NaCl-type lanthanum monotelluride(001) slab / r²SCAN / surface formation energy 0.42 J/m²
Mg₃SSe₂(101̄0) slab in No. 194 / r²SCAN / surface formation energy 0.68 J/m²
LiCuZnTe2 in Cm, (112) surface / r²SCAN / surface formation energy 0.20 J/m²
Cu₂S₃(101̄1) slab in No. 164 / r²SCAN / surface formation energy 0.12 J/m²
Ca₅O₁₅V₄(101̄3) slab in No. 150 / r²SCAN / surface formation energy 0.46 J/m²
Co6GeSi in P4/mmm, (111) surface / r²SCAN / surface formation energy 2.17 J/m²
L21 Co₂GeSc(110) slab / r²SCAN / surface formation energy 1.67 J/m²
lutetium oxysulfide (Lu₂O₂S) in No. 194, (101̄0) surface / r²SCAN (remark: may be polar) / surface formation energy 2.06 J/m²
lithium barium fluoride (LiBaF₃) in No. 221, (221) surface / r²SCAN / surface formation energy 0.72 J/m²
Al₄BiSb₃(120) slab in No. 31 / r2SCAN+rVV10 / surface formation energy 0.64 J/m²
Mo₃NiPt₂(123) slab in No. 59, NM calculation / r²SCAN / surface formation energy 2.67 J/m²
Ga4GeBiAs2 in Pmm2, (011) surface / r²SCAN / surface formation energy 0.62 J/m²
Cu₃Mg(022̄1) slab in No. 166 / r²SCAN / surface formation energy 1.39 J/m²
CsS₆TaTi₂(112̄2) slab in No. 193 / r²SCAN / surface formation energy 0.36 J/m²
Ag₃Cl₆Tm(011̄2) slab in No. 148 / r²SCAN / surface formation energy 0.18 J/m²
BiSc₂Sn₃(116) slab in No. 141 / r²SCAN / surface formation energy 0.69 J/m²